DFT results

At the HSE06 level, double perovskite Pb2MgTeO6 (R-3) shows a computed band gap of 4.18 eV.
At the HSE06 level, PbSn2Cl6 (Pnma) shows a computed band gap of 3.92 eV.
At the LDA level, RbBiTi2O6 (Amm2) shows an enthalpy of formation of -2.75 eV atom⁻¹.
At the r²SCAN level, CoSiP3 (P21) (remark: without LO-TO splitting) shows a top zone-centre optical mode of 532 cm-1.